Simulation summary

1. monoclinic ZrO2, space group P21/c, with C substituted on 6.25% of the cation sublattice, fully relaxed Zr30C2O64 supercell, one special quasi-random structure: r2SCAN+rVV10 mean q_B(C) 2.39 e, mean q_B(Zr) 2.68 e, mean q_B(O) -1.33 e